* Co5Ag6Ni [P3m1]: DFT-PBE formation energy per atom 0.29 eV/atom
* CsH<sub>3</sub>Mn [Pm-3m]: SevenNet-0 (machine-learned potential) formation energy per atom 0.08 eV/atom
* Au<sub>4</sub>Fe<sub>6</sub>K [Fddd]: DFT-PBE formation energy per atom 0.29 eV/atom
* HfN<sub>6</sub>Nb<sub>2</sub>V<sub>3</sub> [P3m1]: DFT-PBE formation energy per atom -1.11 eV/atom